First-principles data

Crystal & Case & Functional & Sr-N distance to the leaving ligand in the reactant [Å] & Total Wiberg-Mayer bond order to the leaving ligand & Bader charge on the leaving ligand in the reactant [e] & Electronic dissociation energy to unrelaxed fragments [kJ/mol] \\
\hline
gas-phase reaction Sr(nacnac)2 → Sr(nacnac) + nacnac & nacnac: N,N'-dimethyl-2,4-pentanediiminato & PBE0-D3(BJ) & 2.478 & 0.31 & -0.81 & 426 \\